Calculated properties

At the r2SCAN+rVV10 level, SiH4 adsorbed on dimerized (100) face of Si₀.₅Ge₀.₅ (2×1 reconstruction, every dimer atom singly Cl-terminated) (1.22 nm² cell) (remark: one random arrangement of the alloy) shows a shortest distance from the molecule's Si to the surface's Cl of 3.62 Å.